DFT results

HSE gives In3AsSb2 (Cm) (+1.6% uniaxial strain along [010], other dimensions held) a computed band gap of 0.0 eV.

SevenNet-l3i5 (machine-learned potential) gives Mg2AgO6Cl (R3) (remark: doubtful: it relaxed to a cell whose proportions differ from the given one's by over 8%) a min. optical phonon freq. at Γ (imag. as negative) of -59.53 1/cm.

r2SCAN+SOC gives Y7LuC3N (R3m) (at 3 GPa) a mean atomic volume of 21 Å^3/atom.

HSE06+D3(BJ) gives Se2Cl (C2/m) a computed lowest direct bandgap of 1.737 eV.

rev-vdW-DF2 gives WInOI4 (C2/m) an E_f of -0.9 eV per atom.

mBEEF gives LuCu2Ni2In (P-4m2) (remark: doubtful: it includes the strain energy of another functional's geometry) an E_f of -0.4 eV per atom.

HSE gives Ni4Cu5Sn3 (P3m1) (-0.5% biaxial strain in the (11-20) plane) a mean atomic volume of 13 Å^3/atom.

HSE predicts that VO2 (C2/m) (on the lattice of MnO2) has a net magnetic moment μ of 0.3 μB per atom.